Pt6CrV in P4/mmm, tetragonal, (001) biaxial strain, ε = -1.5% | hybrid DFT (HSE06) | average in-plane normal stress (+ tensile, − compressive) -4.873 GPa
CuTi3 in Pm-3m, cubic, (110) biaxial strain, ε = +1% | DFT (PBEsol) (remark: doubtful) | average in-plane normal stress (+ tensile, − compressive) 0.851 GPa
SnIrCoMg in F-43m, cubic, +3% (110) biaxial strain, out-of-plane dimension fixed | DFT (PBEsol) | average in-plane normal stress (+ tensile, − compressive) 9.628 GPa
AgCo in R-3m, rhombohedral, (0001) biaxial strain, ε = -0.8% | DFT (r2SCAN) | average in-plane normal stress (+ tensile, − compressive) -2.913 GPa